Calculated properties

| Formula | Space group | System | Functional | Remark | Result |
|---|---|---|---|---|---|
| β-Si3N4(0001) (Cl: 6.0 nm⁻², NH: 6.0 nm⁻²) | - | etch step (*N)2(*NH)SiCl + HF(g) → (*N)(*NH)SiClF + *NH (HF breaking the Si-N back bond (to *N)), computational cell spanning 1.50 nm² in the surface plane | HSE06-D3(BJ)//r2SCAN+rVV10 | not checked against measurements | adsorption energy before reaction (negative if bound) -0.16 eV; reaction energy (from the separated reactants to the product) 0.24 eV; reaction energy (from the separated reactants to the product, at the best site found) 0.14 eV |
| VN | P-6m2 | Cl migration by the interstitial mechanism, at rest Cl takes a site of N and pushes that atom out | RPBE on rescaled r2SCAN geometries | not checked against measurements; the lowest interstitial has a host atom off its site, which may take a high barrier to reach; in the undisturbed crystal it would dissolve less, bind to vacancies much more strongly and perhaps move faster; the small cell strains the interstitial, raising its energy; the small cell strains the saddle, raising its energy; a lower path may have been missed | migration barrier for diffusion in three dimensions (without zero-point energy) 4.84 eV; migration barrier for diffusion in three dimensions (with zero-point energy from r2SCAN) 4.82 eV |
| an extra Na atom in amorphous Ta4N | - | relaxed from the largest voids, mean over sites | PBEsol on r2SCAN geometries | not checked against measurements; a learned potential made the glass | solution energy (against bulk Na) 2.54 eV |
| HfSiO4 | I41/amd | B on Si's site next to F on O's site, charge -1, spin 1/2, about Cs symmetry, nucleus: F with 2 Hf at 2.06 to 2.18 Å, part of the defect, 2.64 Å from the atom with the most spin | HSE06 | this charge is never the stable one; in a test radical the isotropic part was over 25% off the all-electron value | principal ¹⁹F hyperfine value (smallest in size) 0.85 MHz; principal ¹⁹F hyperfine value (middle in size) -3.75 MHz; principal ¹⁹F hyperfine value (largest in size) -3.94 MHz; core-polarization part of the isotropic ¹⁹F hyperfine coupling 0.17 MHz |
| aqueous Sn–N bond cleavage by H2O2 (O–O bond intact) in the SnF3-NHSn(OH)3 cluster model of an oxidized tin nitride surface | - | 3 additional explicit H₂O, etchant at 1 mol L⁻¹, path starting with binding of the new group at the metal center | ωB97M-V/SMD//B3LYP-D4 | this method missed its lab check; the metal has fewer neighbors than in many solids, so may react far more easily than its film; the metal may hold too few waters; ωB97M-V's barriers on metals are below measured ones; forms with a further bridge, which can be much lower, were left out | gas-phase electronic part of the Gibbs energy barrier at 25 °C 92.5 kJ/mol; continuum solvation part of the Gibbs energy barrier at 25 °C -15.4 kJ/mol; zero-point part of the Gibbs energy barrier at 25 °C 3.0 kJ/mol; thermal enthalpy part of the Gibbs energy barrier at 25 °C -1.1 kJ/mol; entropic (-TΔS) part of the Gibbs energy barrier at 25 °C 2.8 kJ/mol |
| bare Cu(100) following fluorine adsorption, 15.8 × 10¹⁴ cm⁻² F added | - | removal of one surface atom as CuF2(g), simulation cell with a 1.01 nm² cross-section parallel to the surface | r2SCAN+rVV10 | not checked against measurements; a rebuilt layer, which a real surface needn't reach; an upper bound | removal energy (at the easiest site found, with any ligands taken from the surface) 3.02 eV |
| interstitial O near the interface of amorphous HfO2 on amorphous In3GaZn2O8 | - | 0.5 Å into the amorphous In3GaZn2O8 from interface 2, bonded to 1 Hf + 1 O + 2 Zn at charge 0, bonded to 2 Hf + 1 Zn at charge -2 | r²SCAN | one site in one model; shallow levels aren't counted; includes a wider rearrangement of the stack; the defect moves or rebonds away from this site | stable charge with the Fermi level at the VBM of amorphous In3GaZn2O8 0.00 e; stable charge with the Fermi level at the CBM of amorphous In3GaZn2O8 -2 e |
| gas-phase dissociative ionization e⁻ + Si(NH2)(OMe)3 → Si(NH2)(OMe)2 + OCH3⁺ (rearranged) + 2 e⁻ | - | - | CCSD(T)//ωB97X-D3(BJ) | not checked against measurements | thermochemical threshold energy at 0 K 12.52 eV |
| (0001)-oriented wurtzite Al0.67Sc0.33N between short-circuited titanium-terminated TiN(111) electrodes | - | 8 cation planes thick, ordered alloy with zigzag chains of the rarer cation, rock-salt TiN strained to fit the film, single domain, with Y in place of all the outermost cations at its top interface, polarized toward the top interface | TASK on r2SCAN+rVV10 geometries | not checked against measurements; the electrode is strained by up to 5.6%; an interface reacted | shift of the top interface's electron barrier from the stoichiometric interface's -0.80 eV |
| β-ZrF4(100) with one extra ZrF4 unit | - | reaction Zr* + 4 F* + CO(g) → ZrF4(CO)(g) at the added Zr atom (originally bonded to 6 F), simulation cell with a 1.54 nm² cross-section parallel to the surface | r2SCAN+rVV10 | not checked against measurements | overall reaction energy per atom removed 1.69 eV |
| the reaction SiH(CH3)3* → Si(CH3)3* + H* on Ru(0001) precovered with 5.9 CH3 per nm² | - | 1.02 nm² cell | harmonic transition-state theory on r2SCAN+rVV10//rev-vdW-DF2 | the same calculation in rev-vdW-DF2 missed its lab check on clean surfaces' barriers; an adsorbed state may be short-lived; may be too fast, as any rise to the separated fragments isn't counted | log10 of the forward rate constant in s⁻¹ (200 °C) 9.8; log10 of the forward rate constant in s⁻¹ (300 °C) 10.0; log10 of the forward rate constant in s⁻¹ (400 °C) 10.2 |
| monoclinic hafnium oxide | No. 14 | nearest-neighbor C_O–La_Hf pair, 4-coordinate O site, mean O–Hf bond length 2.20 Å, spin-only moments 1 μB (charge -2) and 0 μB (charge -3), charge -3 in a higher-lying local minimum | r2SCAN + one-dimensional multiphonon theory with HSE06 coupling | the pair isn't bound at some charges; such values missed their lab check badly, and real capture can be far faster | direct multiphonon capture cross-section at 300 K (electron capture at charge -2) 1.1e-19 cm² |
| quartz (silica) | No. 154 | nearest-neighbor B_Si–Cu_i pair, net spin moment: 1 μB for charge -1, 0 μB for charge -2, metastable defect configuration for charge -1 | DD-r2SCAN | it has rearranged away from the named sites; one charge is never the lowest (negative U); such barriers missed their lab check, and real ones can be far lower | Marcus capture barrier (electron capture at charge -1) 1.45 eV |
| ligand dissociation step Ni(cyclo[C(CHCH3)CHCHCHCH])(ad) → cyclo[C(CHCH3)CHCHCHCH](ad) + Ni(ad) on the Al-terminated (100) facet of NiAl | - | - | harmonic transition-state theory on optB88-vdW//rev-vdW-DF2 | the same calculation in rev-vdW-DF2 missed its lab check on barriers; the saddle is mainly another motion than the bond's breaking | log10 of the forward rate constant in s⁻¹ (200 °C) 6.6; log10 of the forward rate constant in s⁻¹ (300 °C) 7.7; log10 of the forward rate constant in s⁻¹ (400 °C) 8.4; log10 of the backward rate constant in s⁻¹ (300 °C, per site at unit coverages) 6.5 |
| fluorinated Al2O3(0001) (α phase) with 5.1 terminal and 5.1 bridging F atoms/nm² | - | recoil ejection of O from the surface, O atom 2.37 Å below the topmost atom, with 3 O-Al bonds to the surface, recoil along the outward surface normal, 1.37 nm² cell, 0 K | r2SCAN+rVV10 on r2SCAN geometries | not checked against measurements | frozen-atom removal energy (to take neutral O far away with every atom frozen) 10.16 eV |
| bixbyite In2O3 | Ia-3 | interstitial Na, charge +1 | r²SCAN | - | distance from Na to O (the 3 nearest O) 2.26 Å; stretching force constant between Na and O (the 3 nearest O) 2.2 eV/Å²; distance from Na to O (the 4th to 6th nearest O) 2.31 Å; stretching force constant between Na and O (the 4th to 6th nearest O) 1.4 eV/Å²; distance from Na to In (the 4 nearest In) 2.58 Å; stretching force constant between Na and In (the 4 nearest In) 4.6 eV/Å² |
| amorphous Ga-Zn oxide (Ga:Zn = 1:2) | - | Ga atom (neighbours O at 1.82, 1.86 and 1.90 Å; H at 1.58 Å; nearest metal Ga at 2.96 Å; 1.58 Å from the defect) at an O vacancy holding one H (charge +1; as H on metal; the missing O was bonded to 1 Ga and 2 Zn; nearest metals Ga at 1.7 Å, Zn at 2.0 Å, Zn at 2.1 Å, Ga at 3.0 Å and Zn at 3.4 Å) | r²SCAN | such values missed their lab check; a learned potential made the glass | quadrupole coupling C_Q of ⁷¹Ga -16.8 MHz; field-gradient asymmetry η 0.88 |
| amorphous In-Ga oxide (In:Ga = 1:2) | - | O atom (of a hydroxyl; neighbours In at 2.13 Å (which has 6 O), In at 2.19 Å (5 O), In at 2.30 Å (6 O); H at 1.000 Å; 1.0 Å from the defect) at interstitial H (charge +1; as a hydroxyl; nearest metals Ga at 2.5 Å, In at 2.6 Å, In at 2.6 Å, In at 2.9 Å and In at 2.9 Å), 1 eV broadening, energy scale calibrated to ZnO's measured peak | LAK with a full core hole on r2SCAN geometries | not checked against measurements; a learned potential made the glass; includes a lasting rearrangement of the glass | peak cross-section of the O K-edge absorption (1st of 3 peaks) 0.83 Mb; peak cross-section of the O K-edge absorption (2nd of 3 peaks) 1.19 Mb; peak cross-section of the O K-edge absorption (3rd of 3 peaks) 0.42 Mb |
| tetragonal (P42/nmc) Hf0.75Zr0.25O2 with Ca on 3.12% of the cation sites and compensating vacancies on 1.56% of the O sites | - | stress-free, one quasi-random Hf23Zr8CaO63 cell | r2SCAN+rVV10 | - | mean Bader charge of Ca 1.58 e; mean Bader charge of Hf 2.74 e; mean Bader charge of Zr 2.70 e; mean Bader charge of O -1.37 e |
| a single V adatom on Al(111) | - | - | r2SCAN+rVV10 | this method missed its lab check on barriers | hopping diffusion barrier in the easiest direction 0.053 eV |
| Zr_Mo with adjacent adsorbed H in monolayer 2H-MoTe2 without substrate | - | - | r2SCAN+rVV10 | the same atoms are lower as another defect; not checked against measurements | binding energy (positive if they attract) (between neutral defects) 1.17 eV |
| amorphous indium gallium oxide with an atomic In:Ga ratio of 1:1 | - | O atom (bonded to 2 In and 1 Ga; 2.28 Å from the defect) at an O vacancy (charge +2; the missing O was bonded to 4 In; nearest metals In at 2.1 Å, In at 2.2 Å, In at 2.2 Å, In at 2.2 Å and Ga at 3.4 Å) | r²SCAN | not checked against measurements; a learned potential made the glass; without the cell's charged background, about 0.2 eV higher per unit of positive charge; with the core hole its sign may differ | initial-state O 1s binding-energy shift (relative to its element's mean in the defect-free film) 0.25 eV; initial-state O 1s binding-energy shift (relative to the same atom without the defect) 0.68 eV |
| monoclinic HfO2(010) film with W(110) top and bottom electrodes and 5.6 × 10¹⁴ cm⁻² of extra oxygen | - | Hf atom (bonded to 6 O at 2.02 to 2.34 Å and 1 C at 2.23 Å; bonded to the added C; 3.1 Å into the monoclinic HfO2(010) from the electrode's outer plane) at C on O's site (1.5 Å outside the electrode's outer plane) in a stack | PBEsol ΔSCF on r2SCAN geometries | atoms' shifts narrowly missed their lab check; one small model of the interface; without the defect, a final state screened by an electron from the metal, up to 1 eV under the poorly screened one; a final state screened by an electron from the metal, up to 1 eV under the poorly screened one; the frozen core made Hf's shifts 21% too large in test molecules | core-level Hf 4f binding-energy shift (relative to the same atom without the defect) -0.50 eV; initial-state part of the Hf 4f shift (relative to the same atom without the defect) -0.29 eV; final-state (screening) part of the Hf 4f shift (relative to the same atom without the defect) -0.21 eV |
| isolated Ti adatom on Au(111) under 3% biaxial compressive strain | - | - | r2SCAN+rVV10 | the adatom is metastable, as it's lower once it enters or rearranges the surface | distance to the nearest Au atom (at its lowest site) 2.57 Å; height above the clean surface's outermost atom (at its lowest site) 1.93 Å; Bader charge (at its lowest site) 1.25 e; magnitude of its Hirshfeld spin moment (at its lowest site) 1.81 μB |